Simulation summary

Crystal	System	Theory	Remark	Force pulling the O back (at 4.73 fs) [eV/Å]	Force pulling the O back (at 10.04 fs) [eV/Å]	Force pulling the O back (at 15.4 fs) [eV/Å]	Force pulling the O back (at 23.35 fs) [eV/Å]	Force pulling the O back (at 32.5 fs) [eV/Å]	Force pulling the O back (at 44.69 fs) [eV/Å]
bare a-Al2O3	recoil ejection of O from the surface, kick along the outward normal to the O atom, which has 2 O-Al bonds to the surface and is outermost, 1.11 nm² cell at 0 K, one trajectory after a recoil of 11.21 eV	r²SCAN molecular dynamics	a learned potential made the glass	4.76	6.02	4.55	1.77	1.46	0.96